Calculations on antiperovskite Mg3AsN (space group Pm-3m) with r2SCAN yield a magnetic moment of 0.00 μB/atom.
Calculations on HfNiBi (space group F-43m) with r2SCAN yield a magnetic moment of 0.00 μB/atom.
With r2SCAN+rVV10, we obtain for rock-salt lanthanum monoantimonide a magnetic moment of 0.00 μB/atom.
With r2SCAN, we obtain for C1 O2 Sc3 (space group No. 71) a magnetic moment of 0.00 μB/atom.
With HSE06, we obtain for Au2 Ge1 O3 (space group No. 19) a magnetic moment of 0.00 μB/atom.
With r2SCAN, we obtain for Cd1 Mg14 O16 Zn1 (space group No. 123) a magnetic moment of 0.00 μB/atom.
With r2SCAN, we obtain for Ca4 Ge3 Ni4 (space group No. 63) a magnetic moment of 0.00 μB/atom.
With r2SCAN, we obtain for Cr1 O6 Y2 (space group No. 121) a magnetic moment of 0.00 μB/atom.
Calculations on CoAsS (space group P213) with r2SCAN yield a magnetic moment of 0.00 μB/atom.
With r2SCAN+rVV10, we obtain for Hf3SiC (space group Cmcm) a magnetic moment of 0.00 μB/atom.
Calculations on Al4 O7 Pb1 (space group No. 15) with r2SCAN yield a magnetic moment of 0.00 μB/atom.
Calculations on Ga1 Ni2 Tm6 (space group No. 71) with r2SCAN (remark: 4f moments left out) yield a magnetic moment of 0.00 μB/atom.
With r2SCANh, we obtain for Li1 O9 P3 Pb1 (space group No. 2) a magnetic moment of 0.00 μB/atom.
Calculations on Mo3Ni (space group Pm-3n) with r2SCAN yield a magnetic moment of 0.00 μB/atom.
Calculations on Lu2 O7 Pb2 (space group No. 227) with r2SCAN yield a magnetic moment of 0.00 μB/atom.
Calculations on Al2GeSe (space group I-42d) with r2SCAN+rVV10 yield a magnetic moment of 0.00 μB/atom.
Calculations on Rh2 Sn1 (space group No. 62) with vdW-DF3-opt2 yield a magnetic moment of 0.00 μB/atom.
With r2SCAN, we obtain for Fe5 Ga2 Mn5 (space group No. 12) a magnetic moment of 1.86 μB/atom.
With r2SCAN, we obtain for HfMoGe (space group Pnma) a magnetic moment of 0.00 μB/atom.
Calculations on Ti3TlN (space group Pm-3m) with PBEsol yield a magnetic moment of 0.00 μB/atom.
Calculations on CuAl2Se4 (space group I-4) with r2SCAN+rVV10 yield a magnetic moment of 0.14 μB/atom.
Calculations on Co1 H1 Ni4 (space group No. 166) with r2SCAN (remark: the magnetic order is undecided) yield a magnetic moment of 0.00 μB/atom.
Calculations on Be1 Cs1 Dy1 Te3 (space group No. 63) with r2SCAN+rVV10 (remark: 4f moments left out) yield a magnetic moment of 0.00 μB/atom.
Calculations on Co1 Ga5 Sc1 (space group No. 123) with r2SCAN yield a magnetic moment of 0.00 μB/atom.